Computed values

r2SCAN run on O8 Ru2 Ta1 V1 (space group Imm2), +2.4% biaxial strain in the (010) plane finished: maximum first-shell bond length around vanadium = 2.148 Å, (010) out-of-plane strain = -1.417 %
r2SCAN run on B3 V2 Zr2 (space group C2/m), +2% biaxial strain in the (010) plane finished: maximum first-shell bond length around vanadium = 2.142 Å, (010) out-of-plane strain = -1.224 %